Relaxed structures from a DFT study of Zr on Ga's site in InGaAs2 (P-4m2)

They can include metastable forms and reference structures, such as a clean host or a free molecule. Learned potentials proposed many of the starting structures, and made any amorphous part.

A periodic cell (As128Ga63In64Zr, charge +1), relaxed in HSE06:
256
Lattice="-16.6389 0 11.8529 16.6389 0 11.8529 0 16.6389 -11.8529" pbc="T T T"
As -0.008 14.545 -10.257
As 2.079 16.523 -7.484
As -2.095 16.632 -7.522
In -0.009 12.469 -5.928
In -4.176 16.636 -5.92
In -0.041 16.626 -5.897
In 4.2 16.626 -5.897
As -0.001 6.239 -4.33
As -4.162 10.399 -4.332
As -0.002 10.395 -4.33
As 4.16 10.395 -4.33
As -0.006 14.543 -4.324
As 4.165 14.543 -4.324
As -8.319 14.557 -4.333
As -4.164 14.555 -4.331
As 8.323 14.555 -4.331
Ga -2.084 6.249 -2.969
Ga 2.079 6.248 -2.967
Ga -6.24 10.399 -2.963
Ga -2.083 10.402 -2.965
Ga 2.079 10.403 -2.966
Ga 6.242 10.402 -2.965
Ga -6.243 14.556 -2.962
Ga -2.09 14.556 -2.958
Ga 2.079 14.561 -2.961
Ga 6.249 14.556 -2.958
Ga 10.401 14.556 -2.962
As -2.085 8.323 -1.596
As 2.079 8.324 -1.595
As -6.24 12.478 -1.595
As -2.083 12.479 -1.594
As 2.079 12.481 -1.597
As 6.241 12.479 -1.594
As -10.383 16.634 -1.603
In -4.171 4.168 0.002
In -0.014 4.201 -0.03
In -8.319 8.319 0.001
In -4.163 8.324 0
In -0.004 8.335 -0.007
In 4.162 8.335 -0.007
In 8.321 8.324 -0.001
In -8.317 12.475 0
In -4.162 12.48 0.001
In -0.002 12.486 -0.003
In 4.16 12.486 -0.003
In 8.32 12.48 0.001
In 12.476 12.475 0
In -12.467 16.598 -0.03
In -8.31 16.631 0.002
In 12.468 16.631 0.002
As -4.21 2.08 1.588
As -0.118 2.08 1.557
As -8.323 6.24 1.595
As -4.167 6.244 1.595
As 8.325 6.244 1.595
As -0.008 6.254 1.596
As 4.166 6.254 1.595
As -12.479 10.391 1.593
As -8.319 10.398 1.596
As -4.161 10.401 1.596
As -0.002 10.408 1.593
As 4.16 10.408 1.593
As 8.32 10.401 1.596
As 12.478 10.398 1.596
As -12.473 14.545 1.595
As -8.314 14.555 1.595
As -4.157 14.559 1.595
As 0 14.562 1.594
As 4.158 14.562 1.594
As 8.316 14.559 1.595
As 12.472 14.555 1.596
Ga 2.079 6.335 2.942
Ga -14.56 14.464 2.942
Ga -2.175 2.08 2.984
Zr 2.079 2.081 2.964
Ga -6.247 6.241 2.965
Ga 10.405 6.241 2.965
Ga -2.093 6.252 2.963
Ga 6.251 6.252 2.963
Ga -10.399 10.392 2.961
Ga -6.24 10.399 2.963
Ga -2.082 10.406 2.961
Ga 2.079 10.432 2.955
Ga 6.24 10.406 2.961
Ga 10.399 10.399 2.963
Ga -10.388 14.547 2.963
Ga 14.546 14.547 2.963
Ga -6.233 14.558 2.965
Ga -2.079 14.561 2.963
Ga 2.079 14.569 2.961
Ga 6.237 14.561 2.963
Ga 10.392 14.558 2.965
As -6.249 4.161 4.333
As -2.095 4.167 4.331
As 6.254 4.167 4.331
As -10.4 8.317 4.331
As -6.242 8.32 4.331
As -2.085 8.326 4.331
As 6.243 8.326 4.331
As 10.4 8.32 4.331
As 2.079 8.369 4.339
As -14.56 12.43 4.339
As -10.396 12.473 4.331
As -6.239 12.478 4.331
As -2.08 12.482 4.331
As 2.079 12.496 4.334
As 6.239 12.482 4.331
As 10.397 12.479 4.331
As 14.554 12.473 4.331
As -10.385 16.632 4.331
As 2.079 4.277 4.37
In -12.481 4.161 5.926
In -8.327 4.161 5.929
In -4.176 4.163 5.933
In 8.334 4.163 5.933
In 12.485 4.161 5.929
In -12.479 8.317 5.926
In -8.32 8.321 5.925
In -4.165 8.322 5.927
In -0.009 8.33 5.925
In 4.167 8.33 5.924
In 8.323 8.322 5.927
In 12.479 8.321 5.925
In 16.637 8.317 5.926
In -12.472 12.469 5.925
In -8.315 12.477 5.927
In -4.16 12.478 5.925
In -0.002 12.482 5.926
In 4.16 12.482 5.926
In 8.318 12.478 5.925
In 12.474 12.477 5.927
In -8.304 16.636 5.934
In -0.042 4.173 5.956
In 4.2 4.173 5.956
As -12.48 2.08 7.522
As -8.322 2.08 7.523
As -4.165 2.08 7.521
As 0 2.08 7.525
As 4.158 2.08 7.525
As 8.323 2.08 7.521
As 12.48 2.08 7.523
As -12.48 6.239 7.523
As -8.32 6.242 7.52
As -4.164 6.244 7.522
As 8.323 6.244 7.522
As 12.478 6.242 7.52
As -0.006 6.256 7.529
As 4.164 6.256 7.529
As -8.319 10.399 7.521
As -4.162 10.4 7.521
As -0.002 10.404 7.523
As 4.16 10.404 7.523
As 8.32 10.4 7.521
As -4.161 14.557 7.52
As -0.001 14.56 7.523
As 4.159 14.56 7.523
Ga -10.402 2.08 8.887
Ga -6.244 2.08 8.892
Ga -2.089 2.08 8.893
Ga 2.079 2.08 8.898
Ga 6.248 2.08 8.893
Ga 10.402 2.08 8.892
Ga -10.397 6.249 8.884
Ga -6.243 6.242 8.891
Ga -2.09 6.243 8.895
Ga 2.079 6.238 8.892
Ga 6.248 6.243 8.895
Ga 10.401 6.242 8.891
Ga -6.24 10.399 8.89
Ga -2.083 10.397 8.888
Ga 2.079 10.396 8.887
Ga 6.242 10.397 8.888
Ga -2.083 14.55 8.884
Ga 6.242 14.55 8.884
Ga 2.079 14.551 8.886
As -2.097 16.634 10.25
As -6.236 -0.001 10.256
As -2.08 0 10.256
As 2.079 0 10.258
As 6.238 0 10.256
As 10.394 -0.001 10.256
As -14.56 4.159 10.254
As -10.384 4.165 10.25
As -6.236 4.161 10.256
As -2.08 4.16 10.256
As 2.079 4.16 10.258
As 6.238 4.16 10.256
As 10.394 4.161 10.256
As 14.542 4.165 10.25
As -10.396 8.323 10.257
As -6.24 8.321 10.258
As -2.083 8.32 10.259
As 2.079 8.318 10.256
As 6.241 8.32 10.259
As 10.398 8.321 10.258
As -6.241 12.478 10.258
As -2.085 12.476 10.257
As 2.079 12.475 10.258
As 6.243 12.476 10.257
In -12.467 4.2 11.823
In -0.002 8.313 11.85
In 4.16 8.313 11.85
In -0.004 12.464 11.846
In 4.162 12.464 11.846
In -0.014 16.598 11.823
In -4.158 -0.001 11.854
In -0.002 0.001 11.853
In 4.16 0.001 11.853
In 8.316 -0.001 11.853
In -8.31 4.168 11.855
In -4.158 4.161 11.854
In -0.002 4.159 11.853
In 4.16 4.159 11.853
In 8.316 4.161 11.854
In -4.162 8.319 11.854
As -12.363 2.08 13.411
As -8.271 2.08 13.44
As -4.143 2.08 13.446
As 0.004 2.08 13.446
As 4.155 2.08 13.446
As 8.302 2.08 13.446
As -4.158 6.24 13.448
As 0 6.237 13.447
As 4.158 6.237 13.447
As -0.002 10.391 13.446
Ga -10.305 2.08 14.838
Ga -6.208 2.08 14.824
Ga -2.07 2.08 14.818
Ga 2.079 2.08 14.816
Ga 6.229 2.08 14.818
Ga 10.366 2.08 14.824
Ga -2.079 6.238 14.816
Ga 2.079 6.23 14.814
Ga 6.237 6.238 14.816
Ga -2.082 10.392 14.814
Ga 2.079 10.367 14.808
As -6.231 -0.001 16.186
As -2.077 0.001 16.185
As 2.079 0.004 16.186
As 6.236 0.001 16.185
As 10.39 -0.001 16.186
As -6.231 4.161 16.186
As -2.078 4.159 16.185
As 2.079 4.156 16.186
As 6.236 4.159 16.185
As -2.08 8.317 16.184
As 2.079 8.303 16.187
In -4.153 -0.001 17.782
In 0 -0.001 17.779
In 4.158 -0.001 17.779
In 8.312 -0.001 17.782
In 0 4.161 17.779
As -0.001 2.08 19.374
Ga -2.079 2.08 20.74
Ga 2.079 2.08 20.734
As 2.079 0.001 22.107

A periodic cell (As128Ga63In64Zr, charge +1), relaxed in DD-r2SCAN (8% exact exchange):
256
Lattice="-16.578 0 11.8196 16.578 0 11.8196 0 16.578 -11.8196" pbc="T T T"
As -0.007 14.491 -10.224
As 2.072 16.455 -7.461
As -2.087 16.571 -7.505
In -0.008 12.422 -5.911
In -4.161 16.574 -5.903
In -0.042 16.562 -5.879
In 4.185 16.562 -5.879
As -0.001 6.216 -4.314
As -4.146 10.36 -4.316
As -0.002 10.356 -4.313
As 4.145 10.356 -4.313
As -8.288 14.503 -4.317
As -4.149 14.502 -4.315
As -0.007 14.487 -4.306
As 4.15 14.487 -4.306
As 8.292 14.502 -4.315
Ga -2.076 6.227 -2.961
Ga 2.072 6.225 -2.958
Ga -6.217 10.361 -2.955
Ga -2.076 10.363 -2.956
Ga 2.072 10.364 -2.957
Ga 6.219 10.363 -2.956
Ga -6.219 14.503 -2.953
Ga 2.072 14.506 -2.951
Ga 10.363 14.503 -2.953
Ga -2.083 14.502 -2.949
Ga 6.226 14.502 -2.949
As -2.077 8.293 -1.595
As 2.072 8.293 -1.594
As -6.217 12.432 -1.594
As -2.076 12.432 -1.592
As 2.072 12.435 -1.595
As 6.219 12.432 -1.592
As -10.343 16.572 -1.603
In -4.156 4.152 0.002
In -0.016 4.186 -0.031
In -8.288 8.289 0.002
In -4.148 8.293 0
In -0.004 8.304 -0.006
In 4.147 8.304 -0.006
In 8.291 8.293 0
In -8.287 12.429 0
In -4.147 12.434 0.002
In -0.002 12.44 -0.003
In 4.145 12.44 -0.003
In 8.29 12.433 0.002
In 12.43 12.429 0
In -12.419 16.536 -0.031
In -8.278 16.57 0.002
In 12.422 16.57 0.002
As -4.197 2.072 1.587
As -0.123 2.072 1.552
As -8.292 6.216 1.595
As -4.151 6.221 1.595
As -0.007 6.231 1.596
As 4.151 6.231 1.595
As 8.295 6.221 1.595
As -12.433 10.352 1.593
As -8.289 10.36 1.595
As -4.146 10.363 1.595
As -0.002 10.37 1.593
As 4.145 10.37 1.593
As 8.289 10.362 1.595
As 12.432 10.36 1.595
As -12.427 14.491 1.595
As -8.283 14.501 1.595
As -4.142 14.506 1.595
As 0 14.509 1.594
As 4.143 14.509 1.594
As 8.286 14.506 1.595
As 12.427 14.501 1.595
Ga 2.072 6.314 2.936
Ga 2.072 10.396 2.947
Ga -14.506 14.408 2.936
Ga -2.17 2.072 2.974
Zr 2.072 2.072 2.955
Ga -6.224 6.218 2.957
Ga -2.085 6.229 2.955
Ga 6.228 6.229 2.955
Ga 10.367 6.218 2.957
Ga -10.361 10.354 2.953
Ga -6.217 10.361 2.955
Ga -2.074 10.368 2.953
Ga 6.217 10.368 2.953
Ga 10.361 10.361 2.955
Ga -10.35 14.494 2.955
Ga -6.211 14.504 2.957
Ga -2.071 14.508 2.955
Ga 2.072 14.516 2.953
Ga 6.214 14.508 2.955
Ga 10.354 14.504 2.957
Ga 14.493 14.494 2.955
As -6.226 4.146 4.317
As -2.087 4.151 4.315
As 6.231 4.151 4.315
As -10.362 8.286 4.316
As -6.219 8.29 4.315
As -2.077 8.295 4.315
As 2.072 8.341 4.324
As 6.221 8.295 4.315
As 10.362 8.29 4.315
As -14.506 12.381 4.324
As -10.358 12.427 4.315
As -6.216 12.433 4.315
As -2.073 12.436 4.316
As 6.216 12.436 4.316
As 10.359 12.433 4.315
As 14.501 12.427 4.315
As 2.072 12.451 4.318
As -10.347 16.571 4.315
As 2.072 4.267 4.359
In -12.435 4.145 5.91
In -8.297 4.146 5.913
In -4.161 4.148 5.917
In 8.304 4.148 5.917
In 12.44 4.146 5.913
In -0.042 4.16 5.941
In 4.186 4.16 5.941
In -12.433 8.286 5.909
In -8.29 8.291 5.908
In -4.15 8.292 5.91
In -0.008 8.3 5.909
In 4.152 8.3 5.909
In 8.293 8.291 5.91
In 12.433 8.291 5.908
In 16.576 8.286 5.909
In -12.426 12.422 5.909
In -8.285 12.431 5.91
In -4.145 12.431 5.908
In -0.002 12.436 5.909
In 4.145 12.436 5.909
In 8.288 12.431 5.908
In 12.428 12.431 5.91
In -8.274 16.574 5.917
As -12.434 2.072 7.505
As -8.291 2.072 7.505
As -4.149 2.072 7.504
As 0.001 2.072 7.507
As 4.143 2.072 7.507
As 8.292 2.072 7.504
As 12.434 2.072 7.505
As -12.434 6.216 7.506
As -8.288 6.22 7.503
As -4.149 6.221 7.505
As -0.007 6.235 7.514
As 4.15 6.235 7.514
As 8.292 6.221 7.505
As 12.432 6.22 7.503
As -8.288 10.36 7.504
As -4.146 10.362 7.504
As -0.002 10.366 7.506
As 4.145 10.366 7.506
As 8.29 10.362 7.504
As -4.146 14.503 7.503
As -0.001 14.506 7.506
As 4.144 14.506 7.506
Ga -10.363 2.072 8.862
Ga -6.22 2.072 8.867
Ga -2.081 2.072 8.868
Ga 2.072 2.072 8.872
Ga 6.224 2.072 8.868
Ga 10.364 2.072 8.867
Ga -10.358 6.227 8.859
Ga -6.219 6.22 8.866
Ga -2.083 6.22 8.871
Ga 2.072 6.216 8.868
Ga 6.226 6.22 8.871
Ga 10.363 6.22 8.866
Ga -6.217 10.361 8.865
Ga -2.076 10.359 8.863
Ga 2.072 10.358 8.863
Ga 6.219 10.359 8.863
Ga -2.076 14.495 8.859
Ga 2.072 14.497 8.862
Ga 6.22 14.495 8.859
As -6.212 -0.002 10.224
As -2.072 0 10.224
As 2.072 0 10.225
As 6.215 -0.001 10.224
As 10.356 -0.002 10.224
As -14.506 4.143 10.223
As -6.212 4.146 10.224
As -2.072 4.145 10.224
As 2.072 4.144 10.225
As 6.215 4.145 10.224
As 10.356 4.146 10.224
As -10.343 4.15 10.216
As 14.487 4.15 10.216
As -10.358 8.293 10.225
As -6.217 8.29 10.226
As -2.076 8.29 10.227
As 2.072 8.288 10.225
As 6.219 8.29 10.227
As 10.36 8.29 10.226
As -6.218 12.432 10.226
As -2.077 12.43 10.225
As 2.072 12.429 10.226
As 6.22 12.43 10.225
As -2.091 16.572 10.216
In -4.142 -0.001 11.821
In -0.001 0.001 11.82
In 4.145 0.001 11.82
In 8.286 -0.001 11.821
In -4.142 4.146 11.821
In -0.001 4.143 11.82
In 4.145 4.143 11.82
In 8.286 4.146 11.821
In -12.419 4.186 11.789
In -8.278 4.152 11.821
In -4.147 8.289 11.822
In -0.002 8.282 11.817
In 4.145 8.282 11.817
In -0.004 12.418 11.813
In 4.147 12.418 11.813
In -0.016 16.536 11.789
As -12.311 2.072 13.371
As -8.237 2.072 13.406
As -4.127 2.072 13.412
As 0.004 2.072 13.413
As 4.139 2.072 13.413
As 8.27 2.072 13.412
As -4.142 6.216 13.414
As 0 6.213 13.414
As 4.143 6.213 13.414
As -0.002 10.352 13.412
Ga -10.265 2.072 14.794
Ga -6.183 2.072 14.783
Ga -2.062 2.072 14.776
Ga 2.072 2.072 14.775
Ga 6.205 2.072 14.776
Ga 10.326 2.072 14.783
Ga -2.071 6.215 14.775
Ga 2.072 6.206 14.773
Ga 6.214 6.215 14.775
Ga 2.072 10.327 14.767
Ga -2.074 10.354 14.773
As -6.208 -0.001 16.137
As -2.07 0 16.136
As 2.072 0.004 16.137
As 6.213 0 16.136
As 10.352 -0.001 16.137
As -6.208 4.146 16.137
As -2.07 4.144 16.136
As 2.072 4.14 16.137
As 6.213 4.144 16.136
As -2.073 8.286 16.135
As 2.072 8.271 16.138
In -4.138 -0.002 17.733
In 0.001 -0.001 17.73
In 4.143 -0.001 17.73
In 8.281 -0.002 17.733
In 0.001 4.145 17.73
As -0.001 2.072 19.324
Ga -2.072 2.072 20.681
Ga 2.072 2.072 20.677
As 2.072 0.001 22.042

A periodic cell (As128Ga63In64Zr, charge +1), relaxed in r2SCAN:
256
Lattice="-16.6121 0 11.8449 16.6121 0 11.8449 0 16.6121 -11.8449" pbc="T T T"
As -0.007 14.521 -10.245
As 2.076 16.491 -7.479
As -2.092 16.606 -7.522
In -0.009 12.448 -5.924
In -4.169 16.609 -5.915
In -0.041 16.597 -5.892
In 4.193 16.597 -5.892
As -0.001 6.229 -4.322
As -4.155 10.382 -4.324
As -0.002 10.378 -4.322
As 4.154 10.378 -4.322
As -8.306 14.533 -4.325
As -4.157 14.532 -4.323
As -0.007 14.517 -4.314
As 4.159 14.517 -4.314
As 8.309 14.531 -4.323
Ga -2.08 6.24 -2.967
Ga 2.076 6.237 -2.964
Ga -6.23 10.383 -2.961
Ga -2.08 10.385 -2.963
Ga 2.076 10.386 -2.964
Ga 6.232 10.384 -2.963
Ga -6.232 14.533 -2.959
Ga -2.088 14.532 -2.955
Ga 2.076 14.537 -2.958
Ga 6.24 14.532 -2.955
Ga 10.384 14.533 -2.959
As -2.081 8.31 -1.599
As 2.076 8.31 -1.599
As -6.229 12.458 -1.598
As -2.08 12.458 -1.597
As 2.076 12.46 -1.6
As 6.232 12.458 -1.597
As -10.365 16.606 -1.608
In -4.164 4.161 0.001
In -0.016 4.194 -0.03
In -8.305 8.306 0.002
In -4.156 8.31 0
In -0.004 8.321 -0.007
In 4.155 8.321 -0.007
In 8.308 8.31 0
In -8.304 12.454 0
In -4.155 12.459 0.002
In -0.002 12.466 -0.003
In 4.154 12.466 -0.003
In 8.307 12.459 0.002
In 12.456 12.455 0
In -12.444 16.571 -0.03
In -8.296 16.604 0.002
In 12.448 16.604 0.002
As -4.206 2.077 1.591
As -0.122 2.077 1.557
As -8.309 6.229 1.599
As -4.16 6.234 1.599
As -0.007 6.244 1.6
As 4.159 6.244 1.6
As 8.312 6.234 1.6
As -12.458 10.373 1.597
As -8.306 10.381 1.6
As -4.154 10.384 1.6
As -0.002 10.391 1.597
As 4.154 10.391 1.597
As 8.306 10.384 1.6
As 12.458 10.381 1.6
As -12.453 14.521 1.6
As -8.3 14.531 1.6
As -4.151 14.535 1.599
As 0 14.538 1.599
As 4.152 14.538 1.599
As 8.303 14.536 1.599
As 12.452 14.531 1.599
Ga 2.076 6.326 2.944
Ga -14.536 14.439 2.944
Ga -2.174 2.077 2.979
Zr 2.076 2.077 2.962
Ga -6.237 6.23 2.963
Ga -2.089 6.241 2.961
Ga 6.24 6.241 2.962
Ga 10.389 6.23 2.964
Ga -10.382 10.376 2.959
Ga -6.23 10.382 2.961
Ga -2.078 10.389 2.959
Ga 2.076 10.417 2.953
Ga 6.23 10.389 2.959
Ga 10.382 10.383 2.961
Ga -10.371 14.524 2.962
Ga -6.223 14.534 2.964
Ga -2.075 14.537 2.961
Ga 2.076 14.546 2.96
Ga 6.227 14.537 2.961
Ga 10.375 14.535 2.963
Ga 14.523 14.524 2.961
As -6.239 4.154 4.326
As -2.092 4.16 4.323
As 6.243 4.16 4.323
As -10.383 8.303 4.324
As -6.231 8.307 4.323
As -2.081 8.312 4.324
As 6.233 8.312 4.323
As 10.383 8.307 4.323
As 2.076 8.358 4.332
As -14.536 12.407 4.332
As -10.379 12.453 4.324
As -6.229 12.458 4.323
As -2.077 12.462 4.324
As 2.076 12.477 4.326
As 6.229 12.462 4.324
As 10.381 12.458 4.323
As 14.531 12.453 4.323
As -10.368 16.605 4.323
As 2.076 4.274 4.366
In -12.46 4.154 5.922
In -8.314 4.154 5.926
In -4.169 4.156 5.93
In 8.321 4.156 5.929
In 12.466 4.154 5.926
In -12.458 8.303 5.922
In -8.307 8.308 5.921
In -4.158 8.309 5.923
In -0.009 8.317 5.921
In 4.16 8.317 5.921
In 8.31 8.309 5.923
In 12.459 8.308 5.921
In 16.61 8.304 5.922
In -12.451 12.448 5.921
In -8.302 12.456 5.923
In -4.153 12.457 5.921
In -0.002 12.461 5.922
In 4.154 12.461 5.922
In 8.305 12.457 5.921
In 12.454 12.456 5.923
In -8.291 16.609 5.93
In -4.146 16.61 5.926
In -0.041 4.168 5.953
In 4.193 4.168 5.953
As -12.46 2.076 7.521
As -8.308 2.076 7.523
As -4.158 2.076 7.522
As 0 2.076 7.524
As 4.151 2.076 7.524
As 8.31 2.076 7.521
As 12.46 2.076 7.522
As -12.459 6.229 7.523
As -8.305 6.232 7.52
As -4.157 6.233 7.522
As -0.007 6.248 7.531
As 4.158 6.248 7.531
As 8.309 6.233 7.522
As 12.457 6.232 7.519
As -8.305 10.382 7.521
As -4.155 10.383 7.521
As -0.002 10.387 7.523
As 4.154 10.387 7.523
As 8.307 10.383 7.521
As -4.154 14.532 7.52
As -0.001 14.536 7.523
As 4.153 14.536 7.523
Ga -10.385 2.076 8.881
Ga -6.233 2.076 8.887
Ga -2.085 2.076 8.887
Ga 2.076 2.076 8.892
Ga 6.237 2.076 8.887
Ga 10.385 2.076 8.886
Ga -10.38 6.24 8.878
Ga -6.232 6.232 8.886
Ga -2.088 6.232 8.89
Ga 2.076 6.228 8.887
Ga 6.239 6.233 8.89
Ga 10.384 6.232 8.885
Ga -6.23 10.382 8.884
Ga -2.08 10.38 8.883
Ga 2.076 10.379 8.881
Ga 6.232 10.38 8.882
Ga -2.08 14.525 8.878
Ga 2.076 14.527 8.881
Ga 6.232 14.525 8.878
As -6.226 -0.002 10.245
As -2.076 -0.001 10.245
As 2.076 0 10.246
As 6.228 0 10.245
As 10.378 -0.002 10.245
As -14.536 4.152 10.243
As -10.365 4.159 10.237
As -6.226 4.154 10.245
As -2.076 4.153 10.245
As 2.076 4.153 10.247
As 6.228 4.153 10.245
As 10.378 4.154 10.244
As 14.517 4.159 10.237
As -10.379 8.31 10.246
As -6.229 8.307 10.247
As -2.08 8.307 10.248
As 2.076 8.304 10.246
As 6.232 8.307 10.248
As 10.381 8.307 10.246
As -6.231 12.458 10.247
As -2.081 12.455 10.246
As 2.076 12.455 10.246
As 6.233 12.455 10.246
As -2.095 16.606 10.237
In -4.151 -0.002 11.846
In -0.002 0.001 11.845
In 4.154 0.001 11.845
In 8.303 -0.001 11.846
In -12.445 4.194 11.815
In -8.296 4.161 11.847
In -4.151 4.154 11.846
In -0.002 4.152 11.845
In 4.154 4.152 11.845
In 8.303 4.154 11.846
In -4.155 8.306 11.847
In -0.002 8.299 11.842
In 4.154 8.299 11.842
In -0.003 12.444 11.838
In 4.156 12.444 11.838
In -0.016 16.572 11.815
As -12.338 2.076 13.402
As -8.254 2.076 13.436
As -4.136 2.076 13.442
As 0.004 2.076 13.442
As 4.148 2.076 13.442
As 8.288 2.076 13.441
As -4.151 6.229 13.444
As 0 6.226 13.444
As 4.152 6.226 13.443
As -0.002 10.374 13.442
Ga -10.287 2.076 14.824
Ga -6.196 2.076 14.815
Ga -2.066 2.076 14.808
Ga 2.076 2.076 14.806
Ga 6.219 2.076 14.808
Ga 10.348 2.077 14.814
Ga -2.075 6.227 14.806
Ga 2.076 6.219 14.805
Ga 6.227 6.227 14.806
Ga 2.076 10.348 14.798
Ga -2.078 10.376 14.804
As -6.221 -0.002 16.171
As -2.074 0 16.169
As 2.076 0.004 16.17
As 6.226 0.001 16.169
As 10.373 -0.001 16.171
As 2.076 4.148 16.17
As -6.221 4.154 16.171
As -2.074 4.152 16.169
As 6.226 4.152 16.169
As -2.077 8.303 16.169
As 2.076 8.288 16.171
In 0.001 -0.001 17.767
In 4.152 -0.001 17.767
In 8.298 -0.001 17.771
In 0.001 4.154 17.767
As 0 2.076 19.366
Ga -2.075 2.076 20.725
Ga 2.076 2.076 20.721
As 2.076 0.001 22.088
